Computed values

formula & symmetry & method & remark & enthalpy of formation [eV atom⁻¹] \\
\hline
Sb$_{2}$BiPTe$_{2}$Se$_{4}$ & Cm, monoclinic & PBEsol & doubtful: it includes the strain energy of another functional's geometry & -0.14 \\
CdTlP3O6 & R3 & r²SCAN & - & -1.65 \\
Ti$_{4}$C & I4$_{1}$/amd, tetragonal & HSE06 & doubtful: it includes the strain energy of another functional's geometry & -0.30 \\
magnesium thioaluminate & R$\bar{3}$m, rhombohedral & RPA@r²SCAN & - & -1.55 \\
CoPS$_{4}$ & C2/m, monoclinic & r²SCAN+rVV10 & - & -0.47 \\
caesium tin iodide & I4/mcm, tetragonal & HSE06 & - & -1.10 \\
Sn$_{3}$Ge$_{2}$Si$_{7}$ & Cm, monoclinic & r²SCAN & - & 0.11 \\
Ti4RuPtSi4 & C2/m & vdW-DF-cx & - & -0.79 \\